Calculated properties

When N substituting for O (site 1 of 4) in Ba2Ta5O9 in P4/mmm (1 in 18) is calculated with DFT (PBEsol), the average DOS within approximately ±0.4 eV of the Fermi level is 0.185 states/eV per atom.
When Hg substituting for Al in NbPd2Al in P4/mmm (1 in 8) is calculated with MACE-MPA-0 (machine-learned potential), the substitutional energy is 2.42 eV.
When Ge substituting for Al in hcp Al in P63/mmc (3.12% Ge) is calculated with DFT (PBEsol), the average DOS within approximately ±0.4 eV of the Fermi level is 0.415 states/eV per atom.
When a (1 0 0)-oriented surface of VGa3 intermetallic in I4/mmm (5.5 Å film) is calculated with WC (remark: doubtful: the cell may not be fully relaxed), the average DOS within approximately ±0.2 eV of the Fermi level is 0.788 states/eV per atom, the spin polarization ratio near the Fermi energy is -8.19 % and the maximum local spin moment is 1.173 Bohr magnetons.
We ran sX-LDA on a sheet of Al2Se3 in P3m1 (1 layer) (remark: doubtful) and found that its electron affinity χ is 5.31 eV.
We ran rVV10 on a sheet of SbAt3 in R-3 (1 layer) and found that its electron affinity χ is 4.25 eV.
When a (11-20)-oriented surface of CaAg2S2 (calcium silver sulfide) in P-3m1 (4.1 Å film) is calculated with DFT-LDA (remark: doubtful: it includes the strain energy of another functional's geometry), the surface energy γ is 0.75 J/m2.
When a (0 1 0)-oriented surface of YHf5N6 (yttrium hafnium nitride) in C2/m (9.6 Å film) is calculated with vdW-DF-cx, the workfunction is 2.98 eV.
We ran PET-OMat-S (machine-learned potential) on the neutral silver vacancy (site 4 of 5) in Ag12CuIn3 intermetallic in P4/mmm (32-atom cell, from the pure elements) and found that its ΔEf is 0.61 eV.
When a (1 1 0)-oriented surface of AgCu2 intermetallic in I4/mmm (9.6 Å film) is calculated with vdW-DF-C09, the average DOS within approximately ±0.2 eV of the Fermi level is 0.282 states/eV per atom.
We ran PET-MAD-S 1.6 (machine-learned potential) on La3AuGa3Ge2 in P-62m and found that its volume per atom is 23.5 A^3/atom.
We ran PET-OMat-S (machine-learned potential) on Ba3SrIr8Cu2Sb6 in Fmm2 and found that its volume per atom is 22.1 A^3/atom.